First-principles data

At the DFT (r2SCAN) level, a F atom occupying a S lattice site adjacent to an O atom occupying a S lattice site in 2H-molybdenum disulphide (2H polytype, at the measured lattice, charge 0, Cs symmetry, atom: the defect's F, with 3 Mo and 1 O as neighbours) shows a largest eigenvalue of the on-site force-constant matrix (all other atoms held fixed) of 11.7 eV/Å², a self-force constant along the middle principal axis with the rest of the lattice frozen of 6.27 eV/Å² and a lowest eigenvalue of the single-atom Hessian (all other atoms frozen) of 4.04 eV/Å².
According to DFT (r2SCAN), a Ca atom occupying a Ga lattice site adjacent to a Ga vacancy in beta-gallium(III) oxide (at Ga sites with 4 O neighbors (average 1.84 Å) and 6 O neighbors (average 2.00 Å), spin moment 2 μB in the 0 charge state and 1 μB in the -1 charge state) (remark: the same atoms are lower as another defect; the spin is unsure; the host also self-traps holes; such barriers missed their lab check, and real ones can be far lower) has a Marcus barrier for hole capture in charge state -1 of 0.00 eV.
At the r2SCAN+rVV10 level, the reaction Si-C + HBr → Si-Br + H-C of one molecule with one Si-C bond in amorphous SiC:H with a hydrogen content of 42 at.% (simulation cell Si₄₀C₄₄H₆₀) (single Si–C bond (1.88 Å) chosen for a low TS energy, attacked Si with 3 C and 1 Si neighbours, leaving C with 2 H and 2 Si neighbours at angles of 111°, 111° and 112° to the bond) (remark: this method missed its lab check on reaction energies; the glass is a bond-switching model) shows a net reaction energy E_rxn (reference: molecule in vacuum and empty glass matrix, negative values favorable) of -0.69 eV.
At the DFT (r2SCAN) level, a Si vacancy near the 4H-SiC/nitrided SiO₂ interface, polar faces (5.8 Å into the 4H-SiC from interface 1, the Si face, (0001), of 4H-SiC against nitrided SiO2, at a site bonded to 4 C, Fermi level at the VBM of 4H-SiC, against Si) (remark: one site in one model; the defect moves or rebonds away from this site; includes a wider rearrangement of the stack; not checked against measurements) shows an E_f (q = +1) of 5.12 eV.
According to HISS, a Re atom occupying an In lattice site in ZB indium phosphide (total magnetic moment 1 μB for q = +1 and 0 μB for q = 0) (remark: such values missed their lab check) has a vertical PL energy, conduction band electron captured by the defect at q = +1 of 0.92 eV, a vertical absorption energy for exciting an electron from the defect at charge 0 to the conduction band of 1.14 eV, a vertical emission energy for radiative hole capture at charge state 0 of 0.58 eV and a Franck-Condon photoionization energy for hole release from charge +1 of 0.80 eV.
At the DFT (r2SCAN) level, O-deficient site (V_O) with added S close to the a-SiO₂/a-InGaZnO₄ interface (3.3 Å from interface 1 on the amorphous InGaZnO₄ side) (remark: one site in one model; one charge is only metastable; the glass itself may hold the carrier; the passivant doesn't stay bonded at the defect; includes a wider rearrangement of the stack; an unsure charge correction; the same calculation in HSE06 missed its lab check) shows a trap energy E_T − E_V for the +6/0 transition, with respect to the a-InGaZnO₄ valence band of 1.54 eV.
According to RPBE on r2SCAN geometries, the Co interstitial in nickel disilicide (NiSi₂) (space group Fm-3m, No. 225) (remark: not checked against measurements; it pushes an atom of Ni off its site) has a solution energy of Co relative to bulk Co of 0.19 eV.
According to DFT-PBEsol, a single ruthenium adatom on one pseudomorphic layer of Ru on Pt(111) (remark: the added element's arrangement is assumed) has a closest Ru separation at the energetically most favourable adsorption site of 2.34 Å, an elevation above the unadsorbed surface's outermost atom at the energetically lowest site of 1.46 Å, a Bader charge in the most favourable adsorption site of 0.02 e, an absolute Hirshfeld spin moment of the adatom at its most stable site of 0.00 μ_B and an energy cost of moving from the fcc to the hcp hollow of -0.028 eV.
According to RPBE//rev-vdW-DF2, Si2Cl6 adsorbed on Si-terminated CoSi2(111) precovered with 0.7 iPr-dad per nm² (1.49 nm² cell, iPr-dad: 1,4-diisopropyl-1,4-diazabutadiene) (remark: the same calculation in rev-vdW-DF2 missed its lab check on clean surfaces; the clean surface's cell may differ in width) has a change in adsorption energy relative to the clean surface (positive = weaker binding) of -0.08 eV.
According to PBEsol on HSE06 geometries, a C atom occupying a N lattice site adjacent to a Ge atom occupying an Al lattice site in wurtzite aluminum nitride (charge +1, spin 1/2, about Cs symmetry, nucleus: Al with 3 N at 1.86 to 1.88 Å and 1 C at 2.10 Å, 2.1 Å from the atom with the most spin) (remark: the isotropic part lacks core polarization) has an a_iso(²⁷Al) of 13.4 MHz and an axial part b of the aluminum-27 hyperfine interaction (A∥ = A_iso + 2b) of 12.6 MHz.
At the hybrid DFT (HSE06) level, V_O near the m-ZrO₂(001)/a-SiO₂ interface (0.6 Å into the amorphous SiO2 from interface 2, at a site bonded to 1 Si + 1 Zr, Fermi level at the VBM of monoclinic ZrO2, against O2 molecules) (remark: one site in one model; not checked against measurements) shows an E_f (q = +1) of 2.28 eV, an E_f (q = 0) of 5.50 eV, an E_f (q = -1) of 10.44 eV and an E_f (q = -2) of 15.98 eV.
According to ωB97X-D3(BJ), the product complex of the gas-phase ligand exchange HfF4 + GeH4 → HfHF3 + GeH3F (singlet) has a r(Ge–F) for the bond made in the reaction of 1.81 Å and a germanium-fluorine bond order from Mayer analysis for the bond that the reaction forms of 0.69.
According to DFT (r2SCAN), Ru substituting for Co at the coincidence interface of Si-terminated CoSi2(111) with Ru(0001) (one solute atom per 0.86 nm², matched at 7:13 surface cells, rotated by 5.2°, Ru strained by 2% and 2%) (remark: this method missed its lab check; an idealized interface, with no sites tried inside the Ru; the conductor would break within itself first) has a change in ideal work of separation per segregant atom, Rice-Wang thermodynamic model, segregant on the Ru fracture surface (negative if embrittling) of 3.44 eV and a W_sep(segregated) − W_sep(clean), solute on the Ru free surface of 0.64 J m⁻².
According to r2SCAN with semicore states, an O atom (bonded to 2 In and 1 Ga at 1.86 to 2.14 Å) in amorphous In-Ga-Zn oxide (In:Ga:Zn = 2:3:1) (defect-free, quenched sample 6) (remark: such values missed their lab check; a learned potential made the glass) has a ¹⁷O quadrupolar coupling constant C_Q of 5.08 MHz.
According to RPBE//rev-vdW-DF2, the reaction WCl6(g) + 3/2 CH3OH(g) → W(s) + 3/2 CO(g) + 6 HCl(g) (remark: this method missed its lab check, putting depositions too far uphill) has a ΔE_el for the reaction of 2.90 eV, a Gibbs reaction energy at 200 °C, all gases at 1 bar each of -1.11 eV, a Gibbs reaction energy at 300 °C, all gases at 1 bar each of -1.81 eV and a Gibbs reaction energy at 400 °C, all gases at 1 bar each of -2.50 eV.
According to optB88-vdW//rev-vdW-DF2, the surface step TaBr_ads → Ta_ads + Br_ads on Al₃Ta(110) (Al-terminated) with 2.9 I per nm² preadsorbed (surface cell area 1.4 nm²) (remark: the same calculation in rev-vdW-DF2 missed its lab check on clean surfaces' barriers) has a transition-state energy relative to that on the clean surface, both referenced to the gas phase of -1.01 eV.
According to r2SCAN+rVV10//rev-vdW-DF2, Al/Ru-terminated RuAl(110) with adsorbed CH₃C(C)C(C)CH₂ (remark: the same calculation in rev-vdW-DF2 missed its lab check; the slab's lower magnetic state isn't used) has a reaction energy of formation from gaseous CH₄ and gaseous H₂ of 6.52 eV.
According to rev-vdW-DF2, the fluorine atom adsorbed on the Si termination of TaSi₂(10-12) (9.8 F/nm² adlayer (10 per cell), weakest-bound atom in its most stable position, in the presence of the other adatoms) (remark: the layer reconstructs the surface, and other reconstructions may be lower; metastable, as a structure with a displaced host atom lies lower) has a maximum host displacement Δr_max due to all F atoms in the cell of 1.37 Å and a lattice distortion energy of the host per cell, induced by all F atoms together of 3.64 eV.
At the ωB97M-V/C-PCM//B3LYP-D4 level, acid-promoted Ti-O bond hydrolysis of Ti(OH)₃-OSi(OH)₃ by H₃O⁺ in aqueous solution (cluster model of Ti silicate) (3 extra explicit H2O, [etchant] = 1 M, hydrolysis pathway) (remark: this method missed its lab check; includes the metal's uptake of water; the metal may hold too few waters; forms with a further bridge, which can be much lower, were left out) shows a G_rel of the reactant complex (RC) at 25 °C, with the infinitely separated reactants set to zero of -14.2 kJ mol⁻¹, a ΔG‡ (Ti–O cleavage, 25 °C, vs. separated reactants) of 30.4 kJ mol⁻¹ and a relative free energy of the product complex (PC) at 25 °C, with the sum of the isolated reactants set to zero of 11.6 kJ mol⁻¹.
At the hybrid DFT (HSE06) level, a N atom occupying an O lattice site adjacent to a Sc atom occupying a Zr lattice site in m-zirconium dioxide (charge +1, spin 1/2, on the O site with 3 Zr at a mean 2.09 Å, about C1 symmetry, nucleus: Zr with 7 O at 2.08 to 2.28 Å, 3.14 Å from the atom with the most spin) (remark: the isotropic part is numerically unsure by about 3 MHz; the isotropic part lacks core polarization) shows an a_iso(⁹¹Zr) of -13.1 MHz.
At the r2SCAN molecular dynamics level, the recoil ejection of Ga from the surface of bare GaP(110) (kick along the outward normal to the Ga atom, which has 3 Ga-P bonds to the surface and lies 0.60 Å below the highest atom, 1.25 nm² cell at 0 K, one trajectory after a recoil of 7.103 eV) shows an E_⊥(Ga) at t = 13.39 fs of 6.23 eV, an E_⊥(Ga) at t = 24.66 fs of 5.03 eV, an E_⊥(Ga) at t = 40.1 fs of 3.79 eV, an E_⊥(Ga) at t = 54.31 fs of 3.41 eV, an E_⊥(Ga) at t = 72.34 fs of 2.98 eV and an E_⊥(Ga) at t = 91.89 fs of 2.43 eV.
At the DD-r2SCAN level, a Sn atom occupying an In lattice site adjacent to an In vacancy in cubic indium(III) oxide (In sites with 6 O ligands, mean bond length 2.18 Å, and 6 O ligands, mean bond length 2.19 Å, net spin moment 1 μB when the charge is -1 and 0 μB when it is -2, metastable geometry at charge -2) (remark: one charge is never the lowest (negative U); the host also self-traps holes; such values missed their lab check) shows an emission linewidth at 0 K for hole capture by the -2 charge state of 0.44 eV.
At the r2SCAN+rVV10 on rescaled rev-vdW-DF2 geometries level, subsurface oxygen occupying an interstitial position in Al-terminated NiAl(100) (O adlayer at 10.6 at./nm² (7 at./cell), most weakly held atom buried at its energetically preferred site no more than 2.15 Å down, rest of the layer still on the surface) (remark: the same calculation in rev-vdW-DF2 missed its lab check on pure metals; the layer reconstructs the surface, and other reconstructions may be lower; a whole plane shifted sideways, so it may depend on the slab's size; metastable, as a structure with a displaced host atom lies lower; reference state: metastable, as a structure with a displaced host atom lies lower) shows an energy relative to the O adatom of 1.46 eV.
According to optB86b-vdW on r2SCAN geometries, vacancy-mediated migration of Na in IrAl (space group Pm-3m, No. 221) (on the Ir sublattice, in a pair with one Ir vacancy) (remark: the same calculation in r2SCAN missed its lab check; an upper bound) has an activation energy of diffusion at a fixed vacancy concentration of 4.61 eV.